| formula | space group | case | functional | result |
|---|---|---|---|---|
| PbZn3SSe3 | P3m1 | in the unit cell of PbCd3SSe3 | DFT (PBEsol) | hole conductivity effective mass (directional harmonic mean) 0.731 m_0 |
| InAl4P2As3 | Imm2 | - | OFR2 | formation enthalpy -0.5 eV per atom |
| SrMnIrAs2 | F222 | uniaxial [001] strain of +1.6% | DFT (PBEsol) | volume per atom 19 A^3/atom |
| Ni3In2Se2 | R-3m | +1% uniaxial strain along [1-100], other dimensions held | PET-OMAD-S (machine-learned potential) | total energy per atom referenced to zero strain 0.664 meV/atom; uniaxial tensile stress (negative in compression) 1.255 GPa |
| MgLaIrGe2 | C2 | - | MACE-MPA-0 (machine-learned potential) | formation enthalpy -0.7 eV per atom |
| Mg2Pb5S5Se2 | Cm | -3% uniaxial strain along [010] | GW (G0W0 from PBEsol) | calculated direct band gap 1.052 eV |
| La2AgAs2O | C2/m | - | HSE06 hybrid DFT | volume per atom 22 A^3/atom |
| BiTe2Cl4 | P-1 | - | PET-OMat-S+D3(BJ) (machine-learned potential) | lowest q = 0 optical phonon frequency ν_opt (minus sign if imaginary) 20.20 cm^-1 |